cubic NiAl [#221], tensile loading in the [110] direction, uniaxial stress state / r2SCAN (remark: past the first instability in r2SCAN) / lowest phonon frequency at 10% tensile strain (small-supercell wavevectors, translational modes excluded, negative if imaginary) -1.63 THz / lowest phonon frequency at 12.5% tensile strain (small-supercell wavevectors, translational modes excluded, negative if imaginary) -2.38 THz / lowest phonon frequency at 20% tensile strain (small-supercell wavevectors, translational modes excluded, negative if imaginary) -3.59 THz
cubic RuAl [#221], compressive loading in the [100] direction, uniaxial stress state / r2SCAN (remark: the structure may change to another form before the highest stress; past the first instability in r2SCAN) / minimum phonon frequency over q-points commensurate with a small supercell at a compressive strain of 19.5% (excluding acoustic modes at Γ, imaginary given as negative) -4.08 THz / minimum phonon frequency over q-points commensurate with a small supercell at a compressive strain of 30% (excluding acoustic modes at Γ, imaginary given as negative) -8.05 THz